Formula; Method; Result
hexagonal La(0001)/CaF2(111); r2SCAN+rVV10; "closest atomic contact across the interface 2.59 Å; interfacial dipole energy 1.44 eV"
WS2(0001)/BaSe(100) heterostructure; r2SCAN+rVV10 with HSE06 band edges; "valence band offset (WS2 relative to BaSe) -0.444 eV; conduction band offset (WS2 relative to BaSe) -1.61 eV"